Simulation summary

monoclinic Cd6TeS3Se2 (Cm, No. 8) by r2SCAN → formation energy -0.74 eV atom⁻¹
Si2CGe (R3m) by PBE+D3(BJ) (remark: doubtful: it includes the strain energy of another functional's geometry) → formation energy 0.31 eV atom⁻¹
Sb4P3I3, sheet by PET-MAD-S 1.6 (machine-learned potential) → formation energy -0.06 eV atom⁻¹
A-type Y2O3 (P-3m1) by PBE (remark: doubtful: it includes the strain energy of another functional's geometry) → formation energy -3.51 eV atom⁻¹ [experiment: Y2O3 (Ia-3): formation enthalpy = -440 kcal/mol (298 K)]